Calculated properties

Within r2SCAN with HSE06 band edges, Au on Si's site in β-Si3N4 (space group P63/m) is found to have a maximum stable charge state of 1 e and a lowest stable charge state of -3 e. Within RPBE//rev-vdW-DF2, MoBr<sub>4</sub>* → MoBr<sub>3</sub>* + Br* on Mo(110) precovered with 5.3 I/nm² (1.12 nm² cell) (remark: this method puts whole depositions too far uphill; the layer rearranges into a higher form than its reference, and a lower one may exist) is found to have an energy change of the surface reaction, each species adsorbed on its own of -0.73 eV. one Sc atom on free-standing monolayer 1H-WS2 with one W vacancy (where it lands, in a periodic sheet of 80 atoms) was studied in r2SCAN+rVV10, where its E<sub>HOMO</sub> vs. vacuum level on the side with the atom equals -5.77 eV and its lowest unoccupied level relative to vacuum on the atom side equals -5.49 eV. Within B2GP-PLYP-D3(BJ)//ωB97X-D3(BJ), gaseous GeF3I (name: trifluoroiodogermane) is found to have a vertical ionization potential of 11.02 eV.